Computed values

With GGA-PBEsol, we obtain for C₁₂H₈AgN₅O₃ (#5) (remark: doubtful) an effective mass of electrons of 3.40 m_e.
Calculations on Mn₂LaBaS₅ (#123) with GGA-PBEsol yield a unit cell dimension a of 4.678 Å, a c lattice constant of 8.805 Å, a mass density of 4.708 g cm⁻³, an average nearest-neighbor distance ⟨dNN⟩ of 2.512 Å, a d_min(S–first shell) of 2.307 Å and a largest S–ligand distance in the first coordination shell of 2.360 Å.
Calculations on SnTeS₄ (#2) with HSE06+D3 yield a computed electronic band gap of 1.2 eV.
Calculations on Nb₄Ti₂ZrHfGe₄ (#38) (-1% [100] uniaxial strain) with r²SCAN yield a largest Ge–ligand distance in the first coordination shell of 2.797 Å and a ⟨ε⊥⟩ of 0.170 %.